PBE+D3(BJ) gives MgCdSn2O6 (space group R3) (+1.8% shear strain between [11-20] and [0001]) a conduction-band effective mass of 0.20 m0.